DFT results

* a-Si3N4 surface model with 4.3 NH2 sites and 4.3 NH sites per nm², etch step (*N)2(*NH)SiF + HCl(g) → (*N)2SiClF···*NH2 (HCl adding across the Si-N back bond (to *NH)), initial Si coordination: F 1.61, N 1.70, N 1.78, N 1.82 Å, cell area 1.16 nm²: r2SCAN+rVV10 (remark: its edge-sharing tetrahedra may be unusually reactive; one patch of a glass that a learned potential made; one site of one small amorphous model; other bonds change too; the surface is metastable, as it has a lower form) zero-point energy correction to the reaction energy relative to the separated reactants 0.18 eV
* HCOO* on Ru(0001) with C5H5 preadsorbed at 1.3 nm⁻², cell cross-section 1.59 nm^2: rev-vdW-DF2 (remark: this method missed its lab check on clean surfaces) formation energy relative to H2O(g), CH4(g) and H2(g) 0.51 eV